With r²SCAN+rVV10, we obtain for AlLiF4 (Cmmm, No. 65) a total (electronic + ionic) dielectric constant of 5.8.
With r2SCAN meta-GGA, we obtain for NaSrP (P4/nmm) a total (electronic + ionic) dielectric constant of 16.0.
With r²SCAN+rVV10, we obtain for Si(CN2)2 (P-4) a total (electronic + ionic) dielectric constant of 4.3.
With r2SCAN meta-GGA, we obtain for Nb2BiSmO8 (C2, No. 5) a total (electronic + ionic) dielectric constant of 36.4.